Simulation summary

We ran GGA-PBEsol on Co₂MnSn (Fm-3m, cubic) and found that its largest local moment is 3.07 μ_B, its μ_0M_s is 1.14 T, its magnitude of the spin polarization at the Fermi level is 84 % and its energy gain of the FM state over the most stable alternative spin configuration is 120 meV per magnetic atom. Experimentally, it has an ordered moment of 3.6 μB (L2_1, for Mn). Experimentally, Co2MnSn (Fm-3m) has a saturation magnetisation of 0.993 T (298 K, effective magnetisation, includes small anisotropy contribution; 100 nm film, ferromagnetic resonance). We ran r²SCAN on alpha-MnSe (Fm-3m, cubic) and found that its largest local moment is 4.37 μ_B, its μ_0M_s is 0.00 T and its energy gain of the FM state over the most stable alternative spin configuration is -94 meV per magnetic atom. When GaIr2O6 (P321) is calculated with r²SCAN (remark: the magnetic order is undecided), the largest local moment is 0.54 μ_B, the μ_0M_s is 0.00 T, the magnitude of the spin polarization at the Fermi level is 0.00 % and the energy gain of the FM state over the most stable alternative spin configuration is -2 meV per magnetic atom. We ran r²SCAN on Y3RhGe2 (Pnma) (remark: the magnetic order is undecided) and found that its largest local moment is 0.05 μ_B, its μ_0M_s is 0.03 T and its magnitude of the spin polarization at the Fermi level is 47 %. We ran r2SCAN+U on 1T-Li₂NiO₂ and found that its largest local moment is 1.69 μ_B, its μ_0M_s is 0.00 T and its energy gain of the FM state over the most stable alternative spin configuration is -1 meV per magnetic atom. We ran r²SCAN on Nd6SbO12 (R-3) (remark: 4f moments left out) and found that its largest local moment is 0.17 μ_B, its μ_0M_s is 0.04 T, its magnitude of the spin polarization at the Fermi level is 100 % and its energy gain of the FM state over the most stable alternative spin configuration is 15 meV per magnetic atom. We ran r²SCAN on ordered Hf₀.₅Zr₁.₅C (P-3m1, trigonal) and found that its largest local moment is 0.06 μ_B, its μ_0M_s is 0.00 T, its magnitude of the spin polarization at the Fermi level is 0.00 % and its energy gain of the FM state over the most stable alternative spin configuration is -5 meV per magnetic atom. When bonshtedtite (Na₃Fe(CO₃)(PO₄)) is calculated with r2SCAN+U, the largest local moment is 3.46 μ_B, the μ_0M_s is 0.00 T and the energy gain of the FM state over the most stable alternative spin configuration is -3 meV per magnetic atom.